{"formula": "K₃TaS₄", "sg": "R3m", "xc": "r2SCAN+rVV10", "shear modulus μ [GPa]": 9.6, "Young's modulus [GPa]": 25.1}
{"formula": "Si₂₈B₄C₃₁", "sg": "P4̄3m", "xc": "r²SCAN", "shear modulus μ [GPa]": 191, "Young's modulus [GPa]": 445}
{"formula": "Cu2Pd3O8", "sg": "Pmn21", "xc": "r2SCAN+U", "shear modulus μ [GPa]": 39, "Young's modulus [GPa]": 107}
{"formula": "L12 Fe3Ga", "sg": "Pm-3m", "xc": "r²SCAN", "shear modulus μ [GPa]": 60, "Young's modulus [GPa]": 161}